Calculated properties

AFQMC predicts that NaCaP in F-43m, no. 216 has a cohesive energy Ec of 3.086 eV/atom.
hybrid DFT (HSE06) predicts that AlAsO4 in I4_1/amd, no. 141 (remark: doubtful: it includes the strain energy of another functional's geometry) has a heat of formation of -1.8 eV/atom. In experiments on AlAsO4 (P3121), the formation enthalpy is -1431.1 kJ/mol (298.15 K).
GFN1-xTB (tight binding) predicts that SiGe4C in P3m1, no. 156 (remark: without LO-TO splitting) has a highest Γ-point phonon frequency of 524 1/cm.
hybrid DFT (HSE06) predicts that LaGaCO in R-3m, no. 166 has a calculated Eg (direct) of 1.710 eV.
PET-MAD-S 1.6 (machine-learned potential) gives InTaO4 in C2/m, no. 12 (+1.5% uniaxial deformation along [010], cell otherwise fixed) an energy difference ΔE with respect to the unstrained lattice of 3.014 meV/atom and a longitudinal stress in uniaxial tension (+) or compression (−) of 4.478 GPa.
SCAN+rVV10 gives CsKOsO4 in I-4, no. 82 an electron effective mass of 3.44 mₑ.
HSEsol gives PtNiGeSi in Pmm2, no. 25 (pressure: 7.5 GPa) (remark: without LO-TO splitting) a highest Γ-point phonon frequency of 432 1/cm.
DFT (r2SCAN) predicts that Ba3Sc2Cu2O5S2 in I4/mmm, no. 139 (-2.25% uniaxial deformation along [001], cell otherwise fixed) has a lowest optical-branch frequency at the BZ center (negative for an imaginary mode) of 46.66 1/cm, an average ε∞ of 5.390 and a long-wavelength refractive index n∞ averaged over polarisation directions of 2.322.
MACE-MPA-0 (machine-learned potential) gives IrPtAl2 in P4/mmm, no. 123 a V/N of 14 Å3/atom.
CHGNet 0.3.0 (machine-learned potential) predicts that B20 PtAl in P213 (-1.6% biaxial strain in the (111) plane) has a V/N of 15 Å3/atom.
DFT (PBEsol) predicts that In3Al in Cmmm, no. 65 has a V/N of 23 Å3/atom.
HSE12s predicts that half-Heusler TiPtGe in F-43m, no. 216 (pressure: 15 GPa) has a calculated band gap of 1.6 eV.